Simulation summary

When an isolated pair of neutral Y and Pb atoms (lowest electronic state found, relative to the separate atoms) is calculated with scalar-relativistic MP2 (remark: not checked against measurements), the E$_{int}$ at R = 0.35 Å is 10790.0 eV, the E$_{int}$ at R = 0.5 Å is 3730.0 eV, the E$_{int}$ at R = 0.6 Å is 2053.9 eV, the E$_{int}$ at R = 0.7 Å is 1212.0 eV, the E$_{int}$ at R = 0.8 Å is 733.3 eV and the E$_{int}$ at R = 0.9 Å is 452.8 eV.
When the isolated neutral Ne–Tc diatomic system (lowest state found, E(AB) − E(A) − E(B)) is calculated with scalar-relativistic ωB97M-V (remark: not checked against measurements), the E$_{int}$ at R = 1.8 Å is 2.772 eV, the E$_{int}$ at R = 2 Å is 1.328 eV, the E$_{int}$ at R = 2.2 Å is 0.706 eV, the E$_{int}$ at R = 2.4 Å is 0.417 eV, the E$_{int}$ at R = 2.6 Å is 0.257 eV and the E$_{int}$ at R = 2.8 Å is 0.151 eV.
When the isolated neutral P–Xe diatomic system (lowest state found, E(AB) − E(A) − E(B)) is calculated with scalar-relativistic Hartree-Fock (remark: not checked against measurements), the E$_{int}$ at R = 0.6 Å is 898.4 eV, the E$_{int}$ at R = 0.7 Å is 547.6 eV, the E$_{int}$ at R = 0.8 Å is 346.8 eV, the E$_{int}$ at R = 0.9 Å is 231.5 eV, the E$_{int}$ at R = 1 Å is 161.1 eV and the E$_{int}$ at R = 1.1 Å is 113.8 eV.
When the isolated neutral Zn–Bi diatomic system (lowest state found, E(AB) − E(A) − E(B)) is calculated with scalar-relativistic Hartree-Fock (remark: not checked against measurements; lacks spin-orbit coupling, which matters here), the E$_{int}$ at R = 1.1 Å is 134.8 eV, the E$_{int}$ at R = 1.2 Å is 86.43 eV, the E$_{int}$ at R = 1.3 Å is 56.30 eV, the E$_{int}$ at R = 1.4 Å is 37.24 eV, the E$_{int}$ at R = 1.5 Å is 25.00 eV and the E$_{int}$ at R = 1.6 Å is 17.01 eV.
When the isolated neutral Ni–Y diatomic system (lowest state found, E(AB) − E(A) − E(B)) is calculated with scalar-relativistic LDA (remark: not checked against measurements), the E$_{int}$ at R = 0.25 Å is 11039.6 eV, the E$_{int}$ at R = 0.3 Å is 7179.8 eV, the E$_{int}$ at R = 0.35 Å is 4774.5 eV, the E$_{int}$ at R = 0.4 Å is 3325.2 eV, the E$_{int}$ at R = 0.45 Å is 2376.8 eV and the E$_{int}$ at R = 0.5 Å is 1729.4 eV.
We ran scalar-relativistic PBE0 on the isolated neutral Se–Y diatomic system (lowest state found, E(AB) − E(A) − E(B)) (remark: not checked against measurements) and found that its E$_{int}$ at R = 2.2 Å is -4.444 eV.
When the isolated neutral Ru–Pt diatomic system (lowest state found, E(AB) − E(A) − E(B)) is calculated with scalar-relativistic r2SCAN (remark: not checked against measurements), the E$_{int}$ at R = 0.4 Å is 7765.7 eV, the E$_{int}$ at R = 0.45 Å is 5390.1 eV, the E$_{int}$ at R = 0.5 Å is 3828.4 eV, the E$_{int}$ at R = 0.6 Å is 2083.6 eV, the E$_{int}$ at R = 0.7 Å is 1199.6 eV and the E$_{int}$ at R = 0.8 Å is 699.8 eV.
When the isolated neutral Ca–Y diatomic system (lowest state found, E(AB) − E(A) − E(B)) is calculated with scalar-relativistic r2SCAN (remark: not checked against measurements), the E$_{int}$ at R = 1.2 Å is 62.33 eV, the E$_{int}$ at R = 1.3 Å is 42.69 eV, the E$_{int}$ at R = 1.4 Å is 29.36 eV, the E$_{int}$ at R = 1.5 Å is 20.18 eV, the E$_{int}$ at R = 1.6 Å is 13.83 eV and the E$_{int}$ at R = 1.8 Å is 6.446 eV.
We ran scalar-relativistic Hartree-Fock on the isolated neutral Mg–Bi diatomic system (lowest state found, E(AB) − E(A) − E(B)) (remark: not checked against measurements) and found that its E$_{int}$ at R = 0.25 Å is 9428.6 eV, its E$_{int}$ at R = 0.3 Å is 6074.4 eV, its E$_{int}$ at R = 0.35 Å is 4114.1 eV, its E$_{int}$ at R = 0.4 Å is 2887.5 eV, its E$_{int}$ at R = 0.45 Å is 2071.3 eV and its E$_{int}$ at R = 0.5 Å is 1512.9 eV.
We ran scalar-relativistic LDA on the isolated neutral Ne–Cs diatomic system (lowest state found, E(AB) − E(A) − E(B)) (remark: not checked against measurements) and found that its E$_{int}$ at R = 0.6 Å is 614.9 eV, its E$_{int}$ at R = 0.7 Å is 382.9 eV, its E$_{int}$ at R = 0.8 Å is 237.4 eV, its E$_{int}$ at R = 0.9 Å is 146.9 eV, its E$_{int}$ at R = 1 Å is 92.79 eV and its E$_{int}$ at R = 1.1 Å is 60.50 eV.
When the isolated neutral C–Fe diatomic system (lowest state found, E(AB) − E(A) − E(B)) is calculated with scalar-relativistic r2SCAN (remark: not checked against measurements), the E$_{int}$ at R = 1.4 Å is -3.748 eV.
We ran scalar-relativistic r2SCAN on the isolated neutral He–Se diatomic system (lowest state found, E(AB) − E(A) − E(B)) (remark: not checked against measurements) and found that its E$_{int}$ at R = 1.3 Å is 3.474 eV, its E$_{int}$ at R = 1.4 Å is 2.638 eV, its E$_{int}$ at R = 1.5 Å is 2.168 eV, its E$_{int}$ at R = 1.6 Å is 1.912 eV, its E$_{int}$ at R = 1.8 Å is 1.392 eV and its E$_{int}$ at R = 2 Å is 0.734 eV.
We ran scalar-relativistic ωB97M-V on the isolated neutral Ti–Tc diatomic system (lowest state found, E(AB) − E(A) − E(B)) (remark: not checked against measurements) and found that its E$_{int}$ at R = 1.2 Å is 31.11 eV, its E$_{int}$ at R = 1.3 Å is 15.79 eV, its E$_{int}$ at R = 1.4 Å is 6.731 eV, its E$_{int}$ at R = 1.5 Å is 1.713 eV, its E$_{int}$ at R = 1.6 Å is -0.790 eV and its E$_{int}$ at R = 1.8 Å is -2.191 eV.
We ran scalar-relativistic LDA on the isolated neutral Pd–Te diatomic system (lowest state found, E(AB) − E(A) − E(B)) (remark: not checked against measurements) and found that its E$_{int}$ at R = 0.8 Å is 655.2 eV, its E$_{int}$ at R = 0.9 Å is 411.2 eV, its E$_{int}$ at R = 1 Å is 263.9 eV, its E$_{int}$ at R = 1.1 Å is 169.2 eV, its E$_{int}$ at R = 1.2 Å is 107.3 eV and its E$_{int}$ at R = 1.3 Å is 67.52 eV.
We ran scalar-relativistic CCSD(T) on the isolated neutral N–Mn diatomic system (lowest state found, E(AB) − E(A) − E(B)) (remark: not checked against measurements) and found that its E$_{int}$ at R = 0.125 Å is 8683.4 eV, its E$_{int}$ at R = 0.15 Å is 6329.7 eV, its E$_{int}$ at R = 0.2 Å is 3628.6 eV, its E$_{int}$ at R = 0.25 Å is 2239.1 eV, its E$_{int}$ at R = 0.3 Å is 1472.2 eV and its E$_{int}$ at R = 0.35 Å is 1021.1 eV.
When an isolated pair of neutral Mo and Ag atoms (lowest electronic state found, relative to the separate atoms) is calculated with scalar-relativistic ωB97M-V (remark: not checked against measurements), the E$_{int}$ at R = 0.7 Å is 961.0 eV, the E$_{int}$ at R = 0.8 Å is 561.0 eV, the E$_{int}$ at R = 0.9 Å is 334.2 eV, the E$_{int}$ at R = 1 Å is 205.6 eV, the E$_{int}$ at R = 1.1 Å is 130.0 eV and the E$_{int}$ at R = 1.2 Å is 83.69 eV.